At the rev-vdW-DF2 level, subsurface interstitial N under the Mo/Si-terminated tetragonal MoSi<sub>2</sub>(110) surface (N coverage 5.6 atoms/nm² (3 per cell), most weakly bound atom at its most stable subsurface site within 2.15 Å of the surface, the rest staying adsorbed) (remark: metastable, as a structure with another adatom moved lies lower) shows a max. host atom displacement (combined effect of all N in the cell) of 1.06 Å and a substrate distortion energy E<sub>dist</sub> per cell from all nitrogen atoms combined of 2.51 eV.
According to r2SCAN, a Zn atom (bonded to 4 O; 3.57 Å from the defect) at an O vacancy holding one H (charge -1; as H on metal; the missing O was bonded to 1 In and 3 Zn; nearest metals Zn at 1.8 Å, Zn at 2.0 Å, Zn at 2.2 Å, In at 2.7 Å and Zn at 3.0 Å) in amorphous In-Zn-O with In:Zn = 1:5 (remark: such values missed their lab check; a learned potential made the glass; it may ionize in a larger cell; metals trap two of the electrons, and in HSE06 such forms are almost never as stable as charge +1; includes a lasting rearrangement of the glass) has a C_Q(⁶⁷Zn) of 14.9 MHz and a quadrupole asymmetry parameter η of 0.49.
At the r2SCAN+rVV10 on rescaled r2SCAN geometries level, Cl<sub>i</sub> in hexagonal VN (space group P-6m2) (Cl kicks out one N and occupies its site, Cl<sub>2</sub> partial pressure of 1 bar, neglecting compound formation) (remark: not checked against measurements; the lowest interstitial has a host atom off its site, which may take a high barrier to reach; in the undisturbed crystal it would dissolve less, bind to vacancies much more strongly and perhaps move faster; the small cell strains the interstitial, raising its energy) shows a log10 of the equilibrium concentration of dissolved Cl in atoms per host atom at 100 °C of -121.0, a log10 of the equilibrium concentration of dissolved Cl in atoms per host atom at 400 °C of -69.2 and a log10 of the equilibrium concentration of dissolved Cl in atoms per host atom at 800 °C of -45.1.
At the PBEsol at r2SCAN's lattice level, the (C<sub>O</sub> + Nb<sub>Zr</sub>) complex in monoclinic ZrO<sub>2</sub> (space group P2<sub>1</sub>/c) (charge -2, at a 4-fold site of O, C1 symmetry, atom: the defect's C, with 1 Nb, 3 Zr and 2 O as neighbours) shows a highest local vibrational mode (LVM) frequency with only this atom allowed to move of 725 cm^-1.
According to optB86b-vdW on r2SCAN geometries, interstitial Li in Ta2C (space group P-3m1) (remark: not checked against measurements) has a dissolution energy of Li, referenced to bulk Li of 3.52 eV.
At the rev-vdW-DF2 level, the reaction SiH<sub>3</sub>N(CH<sub>3</sub>)<sub>2</sub>* → SiH<sub>2</sub>N(CH<sub>3</sub>)<sub>2</sub>* + H* on Si-terminated tetragonal WSi<sub>2</sub>(112) precovered with 4.0 N(CH<sub>3</sub>)<sub>2</sub> per nm² (1.24 nm² surface supercell) (remark: this method missed its lab check on clean surfaces' barriers) shows a transition-state energy relative to the adsorbed reactant of 1.30 eV and an apparent activation energy relative to the gas-phase reactant of 0.92 eV.
At the r2SCAN+rVV10 level, the reaction O-H* + Cu(hfac)2 → O-Cu(hfac)* + Hhfac (first ligand exchange) on hydroxylated α-Al2O3(0001), with 15.3 bridging OH per nm² (1.37 nm² cell) (remark: this method missed its lab check on barriers) shows an energetic span of the reaction path, desorption included (largest rise from any state to a later one) of 2.31 eV.
At the r2SCAN+rVV10 level, a gain peak (mostly the O-H stretch of OH bonded to three Mo) in the infrared difference spectrum (after less before, reacting groups only, field normal to the surface, 20 cm-1 line width) of the step H2O → OH* + H* (H2O dissociates at a bond to H) on bare Mo(110) (1.1 nm² cell) (remark: not checked against measurements; the product may have lower forms) shows a gain in integrated IR intensity per cell, taken as that of one line of matching height of 45 km/mol.
According to ωB97M-V//ωB97X-D3(BJ), an intermediate of the gas-phase insertion NbF5 + GeH2 → Nb(GeH2F)F4 (singlet, with both the old and the new bonds) (remark: not checked against measurements) has a ΔH(298 K) relative to separated reactants of -82.0 kJ/mol.
According to DD-r2SCAN, the (Zn<sub>Ga</sub> + V<sub>Ga</sub>) complex in wurtzite GaN (spin state with total moment 0 μB for defect charge 0 and 1 μB for defect charge -1, metastable form of the defect at charge -1) (remark: the same atoms are lower as another defect; such values missed their lab check) has a Franck–Condon relaxation energy in charge state 0 after a vertical transition from charge state -1 of 1.01 eV, a S<sub>HR</sub> in charge state 0, from the geometry of charge state -1 of 22, an effective harmonic phonon energy of the q = 0 potential energy curve in the 0/-1 configuration coordinate diagram of 42 meV, a Franck–Condon relaxation energy in charge state -1 after a vertical transition from charge state 0 of 1.01 eV, a S<sub>HR</sub> in charge state -1, from the geometry of charge state 0 of 24 and an effective harmonic phonon energy of the q = -1 potential energy curve in the 0/-1 configuration coordinate diagram of 39 meV.
According to TASK, H_i near the Al<sub>2</sub>O<sub>3</sub>/In<sub>0.5</sub>Ga<sub>0.5</sub>As(110) interface (0.3 Å into the amorphous Al2O3 from interface 2, the lower (110) face of In0.5Ga0.5As against Al2O3, bonded to 1 As at charge +1, bonded to 1 Al + 1 Ga at charge -1) (remark: one site in one model; shallow levels aren't counted; includes a wider rearrangement of the stack) has an equilibrium charge state with E<sub>F</sub> = E<sub>VBM</sub> of In<sub>0.5</sub>Ga<sub>0.5</sub>As of 1 e and a charge state with the lowest formation energy for E<sub>F</sub> at the CBM of In<sub>0.5</sub>Ga<sub>0.5</sub>As of -1 e.
According to r2SCAN on r2SCAN+rVV10 geometries, a Co atom (bonded to 3 C and N, and to 3 Cu of the surface) of intact adsorbed Co(CO)3(NO) on pristine copper (111) substrate (adsorbed at an areal density of 1.14/nm²) has a ground-state Bader charge of Co of 0.56 e, a Q<sub>Bader</sub> of Co (final state, incl. core-hole charge) of 0.42 e and a change in adsorbate Bader electron population from the ground state to the core-hole state (overestimates electron transfer) of 0.90.
According to r2SCAN, Ta at the Mo(110)/Ti(0001) coincidence interface (solute on the most compressed Mo position, 1 solute per 1.05 nm² of interface area, 15:14 surface unit-cell matching, 0.4° relative rotation, Ti strains 1.4% and -0.6%) (remark: not checked against measurements; an idealized interface, with no sites tried inside the Ti; the partner has distorted) has a solute segregation energy, referenced to a substitutional site in bulk Mo (negative values favour segregation) of 0.12 eV.
At the r2SCAN level, Cd diffusing by the vacancy mechanism in cubic Rh (space group Fm-3m) (on the Rh sublattice, in a pair with one Rh vacancy) (remark: this method missed its lab check on differences between solutes) shows an activation energy for diffusion including vacancy formation, thermal equilibrium vacancies of 3.45 eV and a diffusion activation energy at constant vacancy concentration of 1.60 eV.
At the level of a mean-field microkinetic model on RPBE//rev-vdW-DF2 (worse than guessing on published processes), thermal ALD of CuAl2 on Al/Cu-terminated θ-CuAl2(101) from [Cu(iPr-amd)]2, then AlH3(N(CH3)3) (doses: 10 Pa for 2 s then 100 Pa for 10 s, with 5 s purges, iPr-amd: N,N'-diisopropylacetamidinate) (remark: this model missed its lab check; growth from the precursor alone may be false; the precursor already loosens a ligand as it lands; the model has no sink for the precursor's carbon, so any that stays limits growth; saturation is unsure, as dense layers rebuild the surface; growth, off the film's composition, with solid AlN favoured; the co-reactant alone keeps depositing its own metal) shows a net Al loading per cycle at T = 400 °C of 0.11 atoms/nm² and a net Cu loading per cycle at T = 400 °C of 7.9 atoms/nm².
At the r2SCAN+rVV10 level, the band of the skeletal bend at CH bonded to two C and Ru (mixed with the bend of CH bonded to two C and Ru; the 2nd highest in wavenumber of 4 such; one mode per cell) at the reacting site after the step RuCp2 → C10H9Ru* + H* (RuCp2 dissociates at a C-H bond of a ring) on pristine Ru(0001) slab (1.0 nm² supercell) (remark: such values missed their lab check in r2SCAN+rVV10; the product may have lower forms) shows a harmonic wavenumber of 804 cm^-1.
According to HSE06-D3(BJ)//r2SCAN+rVV10, a neutral Al atom on Si's site in clean Si(001)-2×1 at an in-plane strain of −3.0% (surface cell area 2.22 nm²) (remark: r2SCAN+rVV10 missed its lab check; its electronic state is in doubt; may include the trapping of the dopant's carrier) has a segregation energy from the ninth to the top atomic layer, negative if favourable of -1.33 eV, an energy of the atom in the third layer between the dimer rows relative to the ninth layer of -0.36 eV, an energy of the atom in the fourth layer between the dimer rows relative to the ninth layer of -0.24 eV and a segregation energy from the ninth to the sixth atomic layer, negative if favourable of -0.05 eV.
At the r2SCAN ΔSCF on r2SCAN+rVV10 geometries level, a surface Hf atom (bonded to 6 O, and to O of the adsorbate; 1.8 Å below the adsorbate-free surface's top heavy atom) beside the adsorbed product of the step O-SiH2(NEt2)* + H2O → O-SiH2(OH)* + HNEt2 (earlier: SiH2(NEt2)2 binds at O-H and loses NEt2 as HNEt2) on hydroxylated monoclinic HfO2(-111), with 2.3 terminal OH and 2.3 bridging OH per nm² (coverage 0.76 per nm²) (remark: its lab check passed, but had no case like this; the product may have lower forms; less sure for a transition metal in a compound) shows a Hf 4f7/2 binding energy shift relative to the substrate peak of 0.15 eV, an initial-state Hf 4f7/2 chemical shift referenced to the substrate signal of 0.02 eV and a core-hole screening contribution to the Hf 4f7/2 BE shift relative to the substrate signal of 0.13 eV.
According to r2SCAN on HSE06 geometries, F on O's site next to Sc on Hf's site in HfZrO4 (space group Pc) (polar orthorhombic phase, Hf and Zr in alternate (001) planes, charge -1, spin 1/2, on the O site with 2 Hf and 1 Zr at a mean 2.11 Å, about C1 symmetry, nucleus: O with 2 Hf at 2.13 to 2.27 Å and 2 Zr at 2.14 to 2.17 Å, 2.17 Å from the atom with the most spin) (remark: in a test radical the isotropic part was over 25% off the all-electron value) has a ¹⁷O isotropic hyperfine coupling constant of -9.99 MHz and an A<sub>dip</sub>(¹⁷O) (A∥ = A<sub>iso</sub> + 2A_dip) of -5.03 MHz.
According to a collision-limit estimate on r2SCAN-D4//PBE0-D3(BJ), the gas-phase reaction ZrCl3(OPh) → ZrCl3 + OPh (remark: not checked against measurements) has an upper-bound log10 k(p→∞) at 200 °C, with k in s⁻¹ of -25.0, an upper-bound log10 k(p→∞) at 300 °C, with k in s⁻¹ of -17.3 and an upper-bound log10 k(p→∞) at 400 °C, with k in s⁻¹ of -11.9.
At the r2SCAN level, an O atom (bonded to 3 In; 1.78 Å from the defect) at interstitial H (charge +1; as a hydroxyl; nearest metals In at 2.4 Å, In at 2.7 Å, In at 2.8 Å, In at 2.9 Å and In at 3.7 Å) in In<sub>2</sub>O<sub>3</sub> (amorphous) (remark: not checked against measurements; a learned potential made the glass; without the cell's charged background, about 0.2 eV higher per unit of positive charge; with the core hole its sign may differ) shows an O 1s binding energy shift in the initial-state approximation, relative to the O mean in the pristine film of -0.08 eV and an O 1s BE shift (initial state only, same atom, defective minus pristine) of 0.22 eV.
According to r2SCAN, a Zn atom (neighbours O at 1.89, 1.96 and 2.09 Å; H at 1.69 Å; nearest metal Zn at 2.71 Å; 1.69 Å from the defect) at an O vacancy holding one H (charge 0; as H on metal; the missing O was bonded to 1 Ga and 2 Zn; nearest metals Ga at 1.8 Å, Zn at 1.9 Å, Zn at 1.9 Å, Zn at 3.2 Å and Zn at 3.3 Å) in amorphous Ga-Zn-O with Ga:Zn = 1:5 (remark: a learned potential made the glass; it may ionize in a larger cell; this form is never the stable one in HSE06) has a s contribution to the local spin moment in the PAW sphere of 0.002 electrons, an atomic p spin population (PAW sphere) of 0.006 electrons and a d-orbital spin population in the atom's PAW sphere of 0.009 electrons.
At the r2SCAN+rVV10 level, the band of the O-H stretch of OH bonded to Hf and Si (one mode per cell) at the reacting site before the step Hf-O-H* + AlMe3 → Hf-O-AlMe2* + CH4 (earlier: HfCl4 binds at O-H and loses Cl as HCl, then H2O replaces the grafted group's Cl with OH, releasing HCl (three times)) on low-cristobalite SiO<sub>2</sub>(101) (single-silanol coverage: 4.9 nm⁻²) (1.6 nm² supercell) shows a mean length of the bonds involved in the stretch of 0.969 Å and a bond-parallel Cartesian force constant k<sub>∥</sub> between the two bonded atoms of 46.2 eV/Å².
At the DD-RSH-CAM level, Ta<sub>Al</sub> in luzonite-type Ga<sub>3</sub>AlAs<sub>4</sub> (alloy with an ordered atomic arrangement) (remark: spin-orbit coupling matters here, and is left out; less sure for a partly filled d or f shell) shows a (0/+) CTL above the VBM of 0.69 eV and a (0/+) CTL below the CBM of 1.20 eV.